Computed values

KMgP3O9 (space group P-6c2), nitrogen-on-oxygen substitution (NO), 6k site at (0.43, 0.28, 0.25) | r²SCAN with HSE06 band edges (remark: further charges may be stable) | ε(0/-1) − E_v: 2.51 eV | E_c − ε(0/-1): 4.50 eV
YPSe3S (space group P-1) | r²SCAN+rVV10 | energy of exfoliation: 14.4 meV Å⁻² | exfoliation energy: 54 meV/atom | single-layer ionisation potential: 6.31 eV | monolayer electron affinity: 4.49 eV
MgHgSn2As4 (space group I-4), aluminum-on-tin substitution (AlSn), 2b site (0, 0, 0.5), under growth conditions most favorable to the defect | r²SCAN+rVV10 with HSE06 band edges | formation energy for E_F in the middle of the band gap: 0.67 eV
ordered Cd0.5Zn0.5S (space group Pmc2_1), (110) surface, CdZnS2-terminated, with CdZnS2 beneath | r2SCAN meta-GGA | surface formation energy: 0.44 J/m2
C16H6O8Pb2 (space group C2/m) | HSE06 hybrid DFT | calculated band gap energy E_g of the free-standing monolayer: 3.29 eV
CsNiCl3 (cesium nickel trichloride) (space group P6_3/mmc), (10-10) surface, Cs-terminated, with Cl beneath, from the bulk band edges | HSE06 hybrid DFT | ionization energy: 6.64 eV
GeTa2O6 (space group Cc), titanium-on-tantalum substitution (TiTa), on the 4a site, fractional coordinates 0.16, 0.25, 0.37 | r²SCAN with HSE06 band edges | unpaired electron number in the q = +1 state: 0.00 | unpaired electron number in the q = 0 state: 1 | unpaired electron number in the q = -1 state: 0.00 | unpaired electron number in the q = -2 state: 1
LaMn2Ge2 (space group I4/mmm), neutral germanium vacancy (VGe), Ge-rich | r2SCAN meta-GGA | unrelaxed defect formation energy: 2.39 eV | Δμ_tot: 0.0 μ_B